Calculated properties

When PScSe in P4/nmm, #129 is calculated with r2SCAN meta-GGA, the formation energy is -1.4 eV per atom.
When F₆PdY in P-1, #2 is calculated with r2SCAN meta-GGA, the K0 is 19 GPa.
When Y2(CN2)NCl in Cmmm is calculated with r2SCAN meta-GGA, the yttrium 4d occupation number per atom is 1.4, the yttrium 4d band centre (filled states only, valence band top at zero) is -2.97 eV, the carbon 2p occupation number per atom is 1.9, the carbon 2p band centre (filled states only, valence band top at zero) is -6.21 eV, the nitrogen 2p occupation number per atom is 4.0 and the nitrogen 2p band centre (filled states only, valence band top at zero) is -3.43 eV.
We ran r2SCAN+U+rVV10 on Cl₈MnRbZn₂ in P-1, #2 and found that its saturation magnetisation μ_0M_s is 0.16 T.